Calculated properties

Compound & Space group & Method & Result \\
\hline
CoAu$_{2}$Zn$_{5}$ intermetallic & #139 & DFT (r2SCAN) & slope of ln(magnetic moment) vs. ln(volume) 0.70; B 124 GPa \\
Ti$_{2}$Mn$_{3}$Co intermetallic & #166 & DFT (r2SCAN) & spectral width of the hyperbolic regime 0.00 eV; average interband ε₂ between 800 and 2500 nm 42 \\
Y2Ni3Si5 & Ibam & DFT (r2SCAN) & density of states at the Fermi level 0.25 per eV per atom \\
lanthanum palladium arsenide (La$_{5}$Pd$_{2}$As) & #140 & DFT (r2SCAN) & magnetization M 0.1 Bohr magnetons per atom \\
Y$_{3}$Co$_{2}$Pt intermetallic & #123 & DFT (r2SCAN) & volume 20 Å^3/atom \\
Pb2Cu(OH)2Br3 & I4_1/acd & r2SCAN+rVV10 & Pb 6s orbital occupancy per atom 1.9; occupied Pb 6s band centre relative to the VBM -7.11 eV; Pb 6p orbital occupancy per atom 1.0; occupied Pb 6p band centre relative to the VBM -4.20 eV; Cu 3d orbital occupancy per atom 9.8; occupied Cu 3d band centre relative to the VBM -0.93 eV \\
strontium nickel oxide (Sr$_{9}$Ni$_{7}$O$_{21}$) & #167 & r2SCAN+U & electron effective mass m* 14.00 m_e \\
Pt4Cu7Au & P-3m1 & DFT (r2SCAN) & Re(ε) at 633 nm -14; imaginary part of the dielectric constant at a wavelength of 633 nm 15 \\